Formula  Symmetry  Functional  Nearest neighbours (Tm–S) [Å]  Nearest neighbours (Tb–S) [Å]  Nearest neighbours (Tl–S) [Å]
Tl4Tb3TmS8  R-3m  r²SCAN+rVV10  2.71  2.75  3.20